Simulation summary

Compound	Space group	Case	Functional	Result
RuCoAl2	R-3m	Sn substituting for Al (next to 2 Co and 6 Ru), 25% Sn	r2SCAN meta-GGA	lattice constant a 4.204 Å; lattice constant c 20.74 Å; mean distance from the doped site to its 8 nearest neighbours 2.625 Å; change in volume per atom 7.202 %
Mg4ZnO5	R-3m	Ga substituting for Zn, 1 in 4	DFT (PBEsol)	lattice constant a 3.000 Å; lattice constant c 36.72 Å; mean distance from the doped site to its 6 nearest neighbours 2.139 Å; change in volume per atom 1.313 %